compound & space group & system & experiment & theory & remark & result \\
\hline
VGeO$_{4}$ & I4$_{1}$md & - & - & PBEsol+DMFT & - & calculated band gap 0.77 eV \\
K2WCl4Br2 & I4/m & neutral W-on-Br antisite, 36-atom cell & - & DFT-PBEsol & doubtful: a missing or small moment may come from starting with too little spin, or none & density of states N(E) averaged over approximately E$_{F}$ ± 0.4 eV 0.638 states/eV per atom \\
Ga$_{3}$BN$_{2}$P$_{2}$ & P3m1 & neutral vacancy on the boron sublattice, 32-atom supercell, elemental reference states & - & DFT-r2SCAN & - & E$_{form}$ 3.04 eV \\
Pd$_{3}$TlH & Pm$\bar{3}$m & germanium-for-thallium substitution, 1/7 substitution & - & rMS-RPBEl & doubtful: it includes the strain energy of another functional's geometry & substitutional energy -0.35 eV \\
Zr$_{2}$Ti$_{4}$MoN$_{7}$ & P$\bar{1}$ & neutral vacancy on the nitrogen sublattice (next to 1 Mo, 4 Ti and 1 Zr), periodic cell with 42 atoms & - & DFT-r2SCAN & - & average outward breathing displacement of the defect's nearest neighbours 0.010 angstrom; maximum host-atom displacement Δr$_{max}$ 0.194 angstrom \\
Ca$_{2}$HgI$_{4}$ & R$\bar{3}$m & 2D slab, number of layers: 1 & - & rVV10 & - & ΔE$_{f}$ -1.63 eV atom⁻¹ \\
GaAl$_{4}$P$_{2}$As$_{3}$(1 0 0) slab & I$\bar{4}$m2 & thickness t = 5.9 Å & - & DFT-r2SCAN & - & E$_{vac}$ − E$_{CBM}$ 5.00 eV \\
RhTaO$_{4}$ & P2/c & - & - & DFT-r2SCAN & - & directionally averaged hole effective mass (harmonic mean) 1.577 m0 \\
Zr$_{2}$CrZn(1 1 0) slab & P4/mmm & thickness t = 11.5 Å & - & r²SCAN+rVV10 & - & net magnetization 0.44 Bohr magnetons per atom \\
Ti$_{5}$Mo & P$\bar{1}$ & neutral vacancy on the molybdenum sublattice, periodic cell with 36 atoms & - & DFT-r2SCAN & - & density of states N(E) averaged over approximately E$_{F}$ ± 0.4 eV 1.242 states/eV per atom \\
layered hexagonal MgMoN$_{2}$ & - & gold-for-magnesium substitution, 1/8 substitution & - & DFT (LDA) & doubtful: it includes the strain energy of another functional's geometry & substitutional energy 7.05 eV \\
InGaP2 & R-3m & (11-20) surface, 9.9 Å film & bulk Ga0.5In0.5P (alloy, F-43m): band gap = 1.9 eV (298 K, direct, random alloy (disordered Ga/In)) & WC & - & calculated direct gap E$_{g}$,dir 0.852 eV \\
Pd6AlSn2 & P-62m & (10-10) surface, 18.2 Å film & - & DFT-HSE06 & - & calculated band gap 0.00 eV \\
Pt$_{4}$S$_{2}$Se$_{3}$Te$_{3}$ & - & bromine-for-tellurium substitution (site 1 of 3) in a sheet, 1/6 substitution & - & PET-OMAD-S (machine-learned potential) & doubtful: it includes the strain energy of another functional's geometry & substitutional energy 0.31 eV \\
Y$_{2}$CrMoCSi$_{2}$ & Cm & - & - & DFT-r2SCAN & - & density of states N(E) averaged over approximately E$_{F}$ ± 0.4 eV 0.374 states/eV per atom \\
Hg$_{3}$Se$_{2}$Te & Pmm2 & - & - & DFT-r2SCAN & - & a-axis length 4.465 angstrom; cell length b 13.41 angstrom; c 6.308 angstrom \\
silver nickel oxide (AgNiO$_{2}$) & - & (100)-cut slab, thickness t ≈ 10 Å (ordered-cell indices), Se substitution at the outermost O sites & - & DFT-PBEsol & - & density of states N(E) averaged over approximately E$_{F}$ ± 0.2 eV 0.613 states/eV per atom; spin polarisation of the electronic states near the Fermi level -31.57 %; largest atomic spin magnetic moment 0.479 μ_B \\
Ca$_{3}$Al$_{2}$Si$_{2}$(0 1 0) slab & Immm & thickness t = 4.5 Å & - & DFT (LDA) & - & work function φ 2.58 eV \\
MnFe$_{11}$Ir$_{4}$ & Pm$\bar{3}$m & - & - & DFT-r2SCAN & - & net magnetization 2.44 Bohr magnetons per atom \\
cristobalite-type germanium(IV) oxide(1 0 1) slab & P4$_{1}$2$_{1}$2 & thickness t = 8.2 Å & - & SCAN+rVV10 & - & ionization potential (IP) 8.94 eV \\
HfTi$_{5}$N$_{4}$O$_{6}$ & Cm & - & - & DFT-HSE06 & - & a-axis length 9.912 angstrom; cell length b 3.854 angstrom; c 9.858 angstrom \\
Sc$_{4}$CS$_{3}$ & I4/mmm & - & - & r²SCAN+D3(BJ) & doubtful: it includes the strain energy of another functional's geometry & ΔE$_{f}$ -1.92 eV atom⁻¹ \\
InSb$_{5}$Te$_{9}$ & P3m1 & neutral indium on the antimony site (site 3 of 5), periodic cell with 45 atoms & - & r²SCAN+rVV10 & - & average outward breathing displacement of the defect's nearest neighbours -0.050 angstrom; maximum host-atom displacement Δr$_{max}$ 0.059 angstrom \\
V$_{2}$Ru(11$\bar{2}$0) slab & P$\bar{3}$m1 & thickness t = 10.3 Å & - & r²SCAN+D3(BJ) & - & density of states N(E) averaged over approximately E$_{F}$ ± 0.2 eV 0.999 states/eV per atom \\
ordered Cd$_{0.75}$Hg$_{0.25}$S & Amm2 & - & - & TM & - & mean atomic volume 26.6 Å³ per atom \\
BaGa$_{2}$Se$_{4}$ & Cccm & - & - & PET-MAD-S 1.6 (machine-learned potential) & - & ΔE$_{f}$ -1.29 eV atom⁻¹ \\
Na2SO3 & P-3 & - & - & DFT (LDA) & - & calculated maximum gap around the Fermi energy 4.855 eV; calculated energy of the lowest unoccupied state relative to the highest occupied state 4.855 eV \\
AuKO2Rb4Te & P4/mmm, #123 & - & - & DFT-HSE06 & - & ΔE$_{f}$ -1.04 eV atom⁻¹ \\
ScZn2 & P63/mmc & (10-10) surface, 13.5 Å film & - & DFT-r2SCAN & - & density of states N(E) averaged over approximately E$_{F}$ ± 0.2 eV 0.786 states/eV per atom \\
Ta$_{3}$Ru$_{2}$Al(1 1 0) slab & P4/mmm & thickness t = 8.4 Å & - & r²SCAN+SOC & doubtful: it includes the strain energy of another functional's geometry & γ$_{surf}$ 2.27 J/m² \\
TiMo$_{8}$ & I4/mmm & neutral titanium on the molybdenum site (next to 6 Mo and 2 Ti), 27-atom cell, Ti-rich growth conditions & - & DFT-r2SCAN & - & E$_{form}$ -0.35 eV \\
UAsTe & P4/nmm & selenium-for-tellurium substitution, 1/8 substitution & - & DFT-PBEsol & - & density of states N(E) averaged over approximately E$_{F}$ ± 0.4 eV 2.148 states/eV per atom; spin polarisation of the electronic states near the Fermi level 83.11 %; net spin magnetic moment per cell 18.4 μ_B; largest atomic spin magnetic moment 2.080 μ_B \\